{"compound": "LiGeSbF6", "space_group": "P3, trigonal", "method": "r²SCAN+rVV10", "Bader partial charge averaged over Li sites [e]": 0.92, "Bader partial charge averaged over Ge sites [e]": 1.53, "Bader partial charge averaged over Sb sites [e]": 2.22, "Bader partial charge averaged over F sites [e]": -0.78}
{"compound": "Sc4RuCu2In", "space_group": "R-3m, rhombohedral", "method": "r²SCAN", "Bader partial charge averaged over Sc sites [e]": 1.47, "Bader partial charge averaged over Ru sites [e]": -2.23, "Bader partial charge averaged over Cu sites [e]": -1.14, "Bader partial charge averaged over In sites [e]": -1.35}
{"compound": "Bi2SnSe4", "space_group": "Cmcm, orthorhombic", "method": "r²SCAN+rVV10", "Bader partial charge averaged over Bi sites [e]": 1.15, "Bader partial charge averaged over Sn sites [e]": 0.98, "Bader partial charge averaged over Se sites [e]": -0.82}
{"compound": "Zr2In5", "space_group": "P4/mbm, tetragonal", "method": "r²SCAN", "Bader partial charge averaged over Zr sites [e]": 1.04, "Bader partial charge averaged over In sites [e]": -0.42}
{"compound": "Zr4AlGeC2", "space_group": "P-6m2, hexagonal", "method": "r²SCAN", "Bader partial charge averaged over Zr sites [e]": 1.62, "Bader partial charge averaged over Al sites [e]": -0.97, "Bader partial charge averaged over Ge sites [e]": -1.15, "Bader partial charge averaged over C sites [e]": -2.19}
{"compound": "CaHfNi10", "space_group": "Pmmm", "method": "r²SCAN", "Bader partial charge averaged over Ca sites [e]": 1.35, "Bader partial charge averaged over Hf sites [e]": 1.82, "Bader partial charge averaged over Ni sites [e]": -0.32}
{"compound": "La2ScHfP4", "space_group": "P2/m, monoclinic", "method": "r²SCAN", "Bader partial charge averaged over La sites [e]": 1.61, "Bader partial charge averaged over Sc sites [e]": 1.71, "Bader partial charge averaged over Hf sites [e]": 1.92, "Bader partial charge averaged over P sites [e]": -1.71}
{"compound": "Sr6N3HCl2", "space_group": "P-3m1, trigonal", "method": "r²SCAN", "Bader partial charge averaged over Sr sites [e]": 1.43, "Bader partial charge averaged over N sites [e]": -2.01, "Bader partial charge averaged over H sites [e]": -0.80, "Bader partial charge averaged over Cl sites [e]": -0.87}
{"compound": "Cu2U3O8(CO3)2(OH)2·4H2O", "space_group": "P-1, triclinic", "method": "r²SCAN+U+rVV10", "Bader partial charge averaged over Cu sites [e]": 1.32, "Bader partial charge averaged over U sites [e]": 3.07, "Bader partial charge averaged over H sites [e]": 0.64, "Bader partial charge averaged over C sites [e]": 2.40, "Bader partial charge averaged over O sites [e]": -1.15}
{"compound": "C12H30N4O4", "space_group": "P-1, triclinic", "method": "r²SCAN+rVV10", "Bader partial charge averaged over C sites [e]": 0.44, "Bader partial charge averaged over H sites [e]": 0.17, "Bader partial charge averaged over O sites [e]": -1.24, "Bader partial charge averaged over N sites [e]": -1.34}
{"compound": "Cr2MnFeAl2", "space_group": "P4mm, tetragonal", "method": "r²SCAN", "Bader partial charge averaged over Cr sites [e]": -0.03, "Bader partial charge averaged over Mn sites [e]": -0.23, "Bader partial charge averaged over Fe sites [e]": -1.05, "Bader partial charge averaged over Al sites [e]": 0.67}
{"compound": "Rb3Ca2Br7", "space_group": "I4/mmm", "method": "r²SCAN+rVV10", "Bader partial charge averaged over Rb sites [e]": 0.88, "Bader partial charge averaged over Ca sites [e]": 1.54, "Bader partial charge averaged over Br sites [e]": -0.82}
{"compound": "Au2ZnAl6", "space_group": "Immm", "method": "r²SCAN", "Bader partial charge averaged over Au sites [e]": -3.80, "Bader partial charge averaged over Zn sites [e]": -2.59, "Bader partial charge averaged over Al sites [e]": 1.70}
{"compound": "Ca2Pt4Al3", "space_group": "Cmce, orthorhombic", "method": "r²SCAN", "Bader partial charge averaged over Ca sites [e]": 1.40, "Bader partial charge averaged over Pt sites [e]": -2.12, "Bader partial charge averaged over Al sites [e]": 1.90}
{"compound": "CaYbSbI", "space_group": "R3m, rhombohedral", "method": "r²SCAN+rVV10", "Bader partial charge averaged over Ca sites [e]": 1.43, "Bader partial charge averaged over Yb sites [e]": 1.40, "Bader partial charge averaged over Sb sites [e]": -1.93, "Bader partial charge averaged over I sites [e]": -0.89}
{"compound": "C12H2F8N2S4", "space_group": "P2_1/c, monoclinic", "method": "r²SCAN+rVV10", "Bader partial charge averaged over C sites [e]": 0.49, "Bader partial charge averaged over H sites [e]": 0.45, "Bader partial charge averaged over N sites [e]": -1.30, "Bader partial charge averaged over S sites [e]": 0.29, "Bader partial charge averaged over F sites [e]": -0.67}
{"compound": "Cs4YbSn3Se9", "space_group": "R3, rhombohedral", "method": "r²SCAN+rVV10", "Bader partial charge averaged over Cs sites [e]": 0.80, "Bader partial charge averaged over Yb sites [e]": 1.59, "Bader partial charge averaged over Sn sites [e]": 1.23, "Bader partial charge averaged over Se sites [e]": -0.94}
{"compound": "Ni3Cu", "space_group": "Pmm2, orthorhombic", "method": "r²SCAN", "Bader partial charge averaged over Ni sites [e]": -0.01, "Bader partial charge averaged over Cu sites [e]": 0.04}
{"compound": "CdGe(PO4)2", "space_group": "C2/m", "method": "r²SCAN", "Bader partial charge averaged over Cd sites [e]": 1.48, "Bader partial charge averaged over Ge sites [e]": 2.68, "Bader partial charge averaged over P sites [e]": 3.89, "Bader partial charge averaged over O sites [e]": -1.49}
{"compound": "eta-Mo3Fe3N", "space_group": "Fd-3m", "method": "r²SCAN", "Bader partial charge averaged over Mo sites [e]": 0.62, "Bader partial charge averaged over Fe sites [e]": -0.09, "Bader partial charge averaged over N sites [e]": -1.57}
{"compound": "(NH4)2HPO4", "space_group": "P21/c", "method": "r²SCAN+rVV10", "Bader partial charge averaged over N sites [e]": -1.24, "Bader partial charge averaged over H sites [e]": 0.53, "Bader partial charge averaged over P sites [e]": 3.86, "Bader partial charge averaged over O sites [e]": -1.53}
{"compound": "CrV3O10", "space_group": "P-4m2, tetragonal", "method": "r²SCAN+U+rVV10", "Bader partial charge averaged over Cr sites [e]": 2.18, "Bader partial charge averaged over V sites [e]": 2.33, "Bader partial charge averaged over O sites [e]": -0.92}
{"compound": "Na2CuMgF6", "space_group": "P2_1/c, monoclinic", "method": "r²SCAN+U", "Bader partial charge averaged over Na sites [e]": 0.91, "Bader partial charge averaged over Cu sites [e]": 1.46, "Bader partial charge averaged over Mg sites [e]": 1.79, "Bader partial charge averaged over F sites [e]": -0.84}
{"compound": "Rb2HfBr4Cl2", "space_group": "C2/m", "method": "r²SCAN+rVV10", "Bader partial charge averaged over Rb sites [e]": 0.87, "Bader partial charge averaged over Hf sites [e]": 2.38, "Bader partial charge averaged over Br sites [e]": -0.68, "Bader partial charge averaged over Cl sites [e]": -0.71}